Computed values

When Zr2WTiSi4 (Pm) is calculated with PBEsol, the lowest zone-center optical phonon frequency (negative if imaginary) is 112.2 cm-1. When ThK2Br6 (P-31m) (uniaxial strain ε = +1% along [11-20]) is calculated with PET-OMat-S+D3(BJ) (machine-learned potential) (remark: without LO-TO splitting), the top zone-centre optical mode is 175 cm-1. We ran r2SCAN on AlKTe2 (I4/mcm) and found that its volume per atom is 32.8 Å^3/atom. When TaIrPtNi (I-4m2) is calculated with r²SCAN+rVV10, the enthalpy of formation is -0.60 eV atom⁻¹. When MnHg2MgTe4 (P-4m2) is calculated with r2SCAN (remark: not the ground state), the magnetic moment is 0.62 Bohr magnetons per atom. We ran HSE06 on Mg2Sc2Au4B (I4/mmm) and found that its volume per atom is 17.8 Å^3/atom. We ran PET-OMat-S (machine-learned potential) on Ru2Re (P63/mmc) and found that its G_H is 168.5 GPa, its Hill Young's modulus E_H is 427.2 GPa, its stiffness matrix element C11 is 525.2 GPa, its stiffness matrix element C12 is 217.3 GPa, its stiffness matrix element C13 is 169.4 GPa and its stiffness matrix element C33 is 594.3 GPa. We ran LDA on Hg2MnZnS2Se2 (P1) (+3% biaxial strain in the (001) plane) and found that its magnetic moment is 0.00 Bohr magnetons per atom.